Calculated properties

## Sr8BiSb5 (space group I-4), neutral Sb vacancy (site 2 of 2), 28-atom cell
hybrid DFT (HSE06) results
DOS near EF (about ±0.4 eV): 0.362 states/eV per atom

## SnSi3 (space group Pm)
r2SCAN+SOC results
DOS near EF (about ±0.4 eV): 0.102 states/eV per atom

## V5S4 (space group I4/m)
hybrid DFT (HSE06) results
DOS near EF (about ±0.4 eV): 0.409 states/eV per atom

## V5Ga3 (space group I-4m2), neutral V vacancy (next to 6 Ga and 6 V), 32-atom cell
WC results
DOS near EF (about ±0.4 eV): 0.803 states/eV per atom

## ZrCoGe (space group Pnma)
optPBE-vdW results
DOS near EF (about ±0.4 eV): 0.726 states/eV per atom

## delta-AuSn (space group P63/mmc), Ga substituting for Au, 6.25% Ga
DFT (r2SCAN) results
DOS near EF (about ±0.4 eV): 0.357 states/eV per atom

## Sc6RuTe2 (space group P31m), Hf-for-Sc substitution (Hf_Sc) (11-fold site), 1 out of 18
HISS results
remark: doubtful: the cells may differ in a second way, such as a distortion that only some of them made, so their differences needn't come from the stated change
DOS near EF (about ±0.4 eV): 0.553 states/eV per atom

## NiCoAl5 (space group P4/mmm)
optB88-vdW results
DOS near EF (about ±0.4 eV): 0.344 states/eV per atom

## MgZr3N (space group Cmcm), neutral Zr-on-Mg antisite, 30-atom cell
DFT (PBEsol) results
DOS near EF (about ±0.4 eV): 0.684 states/eV per atom

## NaTlSbCl6 (space group P312), neutral Tl self-interstitial (Tl_i), supercell size: 27 atoms
r2SCAN-L results
DOS near EF (about ±0.4 eV): 0.007 states/eV per atom

## MnPtPd2 (space group P4/mmm), neutral Pt antisite on the Mn site (Pt_Mn), supercell size: 32 atoms
DFT (PBEsol) results
DOS near EF (about ±0.4 eV): 1.052 states/eV per atom
degree of spin polarisation around EF: 17.01 %
net spin magnetic moment per cell: 30.59 μB
maximum site-projected spin moment: 3.888 μB

## MgAu6Ag (space group P-6m2)
optB86b-vdW results
DOS near EF (about ±0.4 eV): 0.305 states/eV per atom

## Rh5Pt2 (space group I4/mmm), neutral Rh vacancy (site 2 of 3), 35-atom cell
DFT (PBEsol) results
DOS near EF (about ±0.4 eV): 1.384 states/eV per atom

## Hf2STe3 (space group Pm), Sb-for-Te substitution (Sb_Te) (site 2 of 3), 1 out of 12
DFT (r2SCAN) results
DOS near EF (about ±0.4 eV): 0.230 states/eV per atom

## InBPAs (space group Pmm2)
DFT (r2SCAN) results
DOS near EF (about ±0.4 eV): 0.058 states/eV per atom

## Ta2Mo9 (space group P-1)
HISS+SOC results
DOS near EF (about ±0.4 eV): 0.343 states/eV per atom

## Au5Ga2SnPb (space group Cm)
r2SCAN+SOC results
DOS near EF (about ±0.4 eV): 0.336 states/eV per atom

## Cr3Ni5 (space group Cmmm), neutral vacancy on the Cr sublattice (V_Cr) (next to 2 Cr and 10 Ni), supercell size: 32 atoms
DFT (r2SCAN) results
DOS near EF (about ±0.4 eV): 1.054 states/eV per atom
degree of spin polarisation around EF: 41.62 %
net spin magnetic moment per cell: 35.46 μB
maximum site-projected spin moment: 2.708 μB

## CaMgNiGe2 (space group I-4m2), Sc substituting for Ca, 1 in 5
r2SCAN+SOC results
DOS near EF (about ±0.4 eV): 0.374 states/eV per atom

## CaLa2RhS6 (space group R-3)
DFT (r2SCAN) results
DOS near EF (about ±0.4 eV): 0.635 states/eV per atom

## Nb5Ru (space group C2/m), Ta-for-Nb substitution (Ta_Nb) (site 1 of 3), 1 out of 20
SG4 results
DOS near EF (about ±0.4 eV): 0.819 states/eV per atom

## Ca2CuO3 (space group Immm)
vdW-DF-C09 results
DOS near EF (about ±0.4 eV): 0.127 states/eV per atom

## NbW3S6Se2 (space group Imm2), As-for-Se substitution (As_Se), 1 out of 4
HSE06+D3(BJ) results
DOS near EF (about ±0.4 eV): 0.282 states/eV per atom

## MgZr2Pt2 (space group P4/mbm)
HSE12 results
DOS near EF (about ±0.4 eV): 0.497 states/eV per atom

## Pt6Pd2Cu (space group P-6m2), Ga-for-Pt substitution (Ga_Pt) (next to 3 Cu and 9 Pt), with 16.7% gallium
DFT-LDA results
DOS near EF (about ±0.4 eV): 1.064 states/eV per atom

## Sb4Se3 (space group C2/m)
LAK results
DOS near EF (about ±0.4 eV): 0.111 states/eV per atom

## Al8C3N4 (space group R-3m), Ta-for-Al substitution (Ta_Al) (next to 3 C), 1 out of 24
OFR2 results
DOS near EF (about ±0.4 eV): 0.117 states/eV per atom

## Y3Au2Ag (space group P4/mmm), neutral vacancy on the Au sublattice (V_Au), supercell size: 24 atoms
WC results
DOS near EF (about ±0.4 eV): 0.790 states/eV per atom

## Y3Rh2AgIn3 (space group P31m), neutral Rh antisite on the Y site (Rh_Y), supercell size: 27 atoms
DFT (PBEsol) results
DOS near EF (about ±0.4 eV): 0.579 states/eV per atom

## Zr3Ti2Pt3 (space group P63/mcm), neutral Zr-on-Pt antisite, 32-atom cell
HISS results
DOS near EF (about ±0.4 eV): 0.576 states/eV per atom

## LaAgAl4Ge2 (space group R-3m), neutral vacancy on the Ge sublattice (V_Ge), supercell size: 32 atoms
LAK results
DOS near EF (about ±0.4 eV): 0.251 states/eV per atom

## Y3AuAl3Ge2 (space group P31m), Lu-for-Y substitution (Lu_Y), 1 out of 9
r2SCAN+D3(BJ)-ATM results
DOS near EF (about ±0.4 eV): 0.408 states/eV per atom